Simulation summary

| Formula | Symmetry | Case | Functional | Result |
|---|---|---|---|---|
| Sr2CaZn | P4mm | - | r2SCAN+rVV10 | mean density of states in a window of roughly ±0.2 eV centred on EF 0.913 states/eV per atom; mean magnitude of the group velocity on the Fermi surface 3.485 10⁵ m/s |
| CaRhP | P6_3/mmc | - | HSE06 | mean density of states in a window of roughly ±0.2 eV centred on EF 0.574 states/eV per atom |
| LaCuSi2 | R-3m | - | r²SCAN | mean density of states in a window of roughly ±0.2 eV centred on EF 0.284 states/eV per atom; mean magnitude of the group velocity on the Fermi surface 5.275 10⁵ m/s; polarization-averaged intraband plasma energy 3.814 eV; ħω_p,ab 4.194 eV; ħω_p,c 2.909 eV; direction-averaged ρλ 22.27 10⁻¹⁶ Ω m² |
| RuNi4Al5 | P4/mmm | - | HSE06 | mean density of states in a window of roughly ±0.2 eV centred on EF 0.313 states/eV per atom |
| CdLaAuGa | F-43m | - | SCAN | mean density of states in a window of roughly ±0.2 eV centred on EF 0.367 states/eV per atom |
| NbZn2 | Immm | on the lattice of NbPd2 | PBEsol | mean density of states in a window of roughly ±0.2 eV centred on EF 0.993 states/eV per atom; mean magnitude of the group velocity on the Fermi surface 3.018 10⁵ m/s |
| Sc4Sb2AsTe | Cmmm | same cell size and shape as Sc4Bi2AsTe | optB88-vdW | mean density of states in a window of roughly ±0.2 eV centred on EF 0.372 states/eV per atom |
| BaAg2AlS4 | I222 | - | PBEsol+D3(BJ) | mean density of states in a window of roughly ±0.2 eV centred on EF 0.374 states/eV per atom |
| Hf2Ge | I4/mcm | - | BEEF-vdW | mean density of states in a window of roughly ±0.2 eV centred on EF 0.415 states/eV per atom |
| Be2Ta | P6/mmm | same cell size and shape as Be2Zr | MS-B86bl | mean density of states in a window of roughly ±0.2 eV centred on EF 0.394 states/eV per atom; mean magnitude of the group velocity on the Fermi surface 4.898 10⁵ m/s |
| BiIn2SbTe6 | Pm | - | LDA | mean density of states in a window of roughly ±0.2 eV centred on EF 0.114 states/eV per atom |
| cubic BaFeO3 | Pm-3m | - | LDA (VWN) | mean density of states in a window of roughly ±0.2 eV centred on EF 0.236 states/eV per atom; spin polarization near the Fermi level -21.16 %; maximum site-projected spin moment 2.791 μB |
| MnSi2 | I4/mcm | - | BLYP+SOC | mean density of states in a window of roughly ±0.2 eV centred on EF 0.598 states/eV per atom |
| MoGeSi | P-62m | - | vdW-DF3-opt1 | mean density of states in a window of roughly ±0.2 eV centred on EF 0.645 states/eV per atom |
| CaN2 | I4/mmm | same cell size and shape as SrN2 | vdW-DF-C09 | mean density of states in a window of roughly ±0.2 eV centred on EF 0.532 states/eV per atom; mean magnitude of the group velocity on the Fermi surface 4.671 10⁵ m/s; polarization-averaged intraband plasma energy 4.754 eV; ħω_p,ab 3.922 eV; ħω_p,c 6.087 eV; direction-averaged ρλ 11.37 10⁻¹⁶ Ω m² |
| NiZn8 | I4/mmm | same cell size and shape as NiAg8 | r2SCAN+rVV10 | mean density of states in a window of roughly ±0.2 eV centred on EF 0.401 states/eV per atom |
| Ti2PtNiAl2 | P-6m2 | - | OFR2 | mean density of states in a window of roughly ±0.2 eV centred on EF 0.759 states/eV per atom |
| Rh3Sb | P6_3/mmc | - | r²SCAN | mean density of states in a window of roughly ±0.2 eV centred on EF 0.748 states/eV per atom |
| ZnGe | P-1 | same cell size and shape as AlGe | PBEsol | mean density of states in a window of roughly ±0.2 eV centred on EF 0.501 states/eV per atom; mean magnitude of the group velocity on the Fermi surface 6.927 10⁵ m/s; polarization-averaged intraband plasma energy 6.343 eV; direction-averaged ρλ 10.39 10⁻¹⁶ Ω m² |
| VMo | Pm-3m | - | PBEsol | mean density of states in a window of roughly ±0.2 eV centred on EF 0.654 states/eV per atom; mean magnitude of the group velocity on the Fermi surface 6.901 10⁵ m/s; VRH shear modulus G 75.74 GPa; polycrystalline Young's modulus (Hill) 206.0 GPa; single-crystal elastic constant C11 413.0 GPa; single-crystal elastic constant C12 160.2 GPa |
| Pt4Cu | I4/m | - | MS-PBEl | mean density of states in a window of roughly ±0.2 eV centred on EF 1.189 states/eV per atom |
| Hf3Te5Se | R3 | - | rVV10 | mean density of states in a window of roughly ±0.2 eV centred on EF 0.214 states/eV per atom; VRH shear modulus G 19.33 GPa; polycrystalline Young's modulus (Hill) 47.34 GPa; single-crystal elastic constant C11 77.10 GPa; single-crystal elastic constant C12 15.25 GPa; single-crystal elastic constant C13 12.28 GPa |
| MnP-type WP | - | +3% (001) biaxial strain | PBEsol | mean density of states in a window of roughly ±0.2 eV centred on EF 0.438 states/eV per atom; E(ε) − E(0) 24.65 meV/atom; mean in-plane stress σ∥ (positive = tensile) 8.705 GPa |
| Cd4SSe2Te | C2/m | - | HSE06 | mean density of states in a window of roughly ±0.2 eV centred on EF 0.058 states/eV per atom |
| Zr3MoAu2 | P4/mmm | - | TPSS | mean density of states in a window of roughly ±0.2 eV centred on EF 0.921 states/eV per atom |
| TaVWRu | P4mm | ε_[110] = -3%, uniaxial | rev-vdW-DF2 | mean density of states in a window of roughly ±0.2 eV centred on EF 0.513 states/eV per atom; mean magnitude of the group velocity on the Fermi surface 3.322 10⁵ m/s; E(ε) − E(0) 11.77 meV/atom; uniaxial stress σ (positive in tension) -8.141 GPa |
| W2NbSb | P4_2/mmc | same cell size and shape as Ta2NbSb | HSE03+SOC | mean density of states in a window of roughly ±0.2 eV centred on EF 0.533 states/eV per atom |
| SrAlZn2Ga | Imm2 | - | SOGGA11 | mean density of states in a window of roughly ±0.2 eV centred on EF 0.355 states/eV per atom |
| FeCu4S4 | I-42m | at p = 3 GPa | r²SCAN | mean density of states in a window of roughly ±0.2 eV centred on EF 0.304 states/eV per atom; spin polarization near the Fermi level 94.35 %; maximum site-projected spin moment 3.230 μB |
| Cu4Sn | I4/m | -1.6% (001) biaxial strain | mBEEF | mean density of states in a window of roughly ±0.2 eV centred on EF 0.247 states/eV per atom; E(ε) − E(0) 4.085 meV/atom; mean in-plane stress σ∥ (positive = tensile) -2.075 GPa |
| BaCaZn2Ga2 | P-3m1 | - | OFR2 | mean density of states in a window of roughly ±0.2 eV centred on EF 0.422 states/eV per atom |
| HfSi2 | P6_422 | same cell size and shape as TaSi2 | PBEsol+SOC | mean density of states in a window of roughly ±0.2 eV centred on EF 0.355 states/eV per atom |